DFT results

AgAuIn2Sn2 in P-4m2; r2SCAN; energy of mixing ΔE_mix (reference states: AgInSn and AuInSn, both in space group F-43m): 2.303 meV atom⁻¹